Calculated properties

With HSE06, we obtain for As1 In1 P2 Se6 (P2_1) a calculated VBM–CBM gap of 1.7 eV.
Calculations on Br4 Hg1 Ti2 (C2/m) with r2SCAN yield a bulk modulus B0 of 14 GPa.
With HISS, we obtain for Mo12IrNiAl2 (Pmm2) (remark: doubtful: the average over energy may be far from the value at the Fermi level itself, and can even change the other way) a DOS within ~0.4 eV of EF of 0.595 states/eV per atom.
Calculations on the (010) face of C6 Nb2 Sc3 Ta1 (C2/m) (film thickness 14.3 Å) with HSE06 (remark: doubtful: it includes the strain energy of another functional's geometry) yield a surface formation energy of 3.2 J/m².
Calculations on Nb1 Ta11 (Cmmm) with optPBE-vdW yield a DOS within ~0.4 eV of EF of 1.353 states/eV per atom.
With PBEsol, we obtain for Cu substituting for Mg in Ge1 La2 Mg1 O6 (R-3) (1 in every 4 substituted) an energy of substitution of 5.3 eV.
Calculations on a sheet of GaSe with HSEsol yield a conduction band minimum below the vacuum level of 3.4 eV.
Calculations on Pb substituting for Y (site 1 of 2) in La3 O6 Y1 (R-3) (1 in every 4 substituted) with r2SCAN+rVV10 yield a total magnetization of the cell of 1 Bohr magnetons and a highest spin magnetic moment among all atomic sites of 0.207 Bohr magnetons.
Calculations on the (001) face of marcasite-type NiSe2 (Pnnm) (film thickness 3.6 Å) with LDA (remark: doubtful: it includes the strain energy of another functional's geometry) yield a surface formation energy of 0.5 J/m².
Calculations on the (11-20) face of Al1 In1 Se2 (R3m) (film thickness 3.7 Å) with r2SCAN-L yield a calculated lowest direct bandgap of 1.020 eV.
With PBEsol, we obtain for the (110) face of Cu2 S3 Zr1 (C2/m) (film thickness 10.9 Å) a VBM depth below vacuum of 5.5 eV.
With Stillinger-Weber (force field), we obtain for Cd3 S1 Te3 Zn1 (R3m) a volume of 30 Å^3/atom.